Computed values

With r2SCAN+rVV10, we obtain for the reaction Hf(NMe2)4 → C8H23HfN4* + H* (by C-H scission; Hf(NMe2)4 = tetrakis(dimethylamido)hafnium) at a full inhibitor layer of isopropanol (bound by iPrOH → C3H7O* + ½ H2; 3.4 per nm²) on clean copper (111) surface (simulation cell cross-section 1.48 nm²) a reacting C-H distance at the transition state of 2.00 Å, a reacting H-Cu distance at the transition state of 1.67 Å and a reacting C-Cu distance at the transition state of 2.74 Å.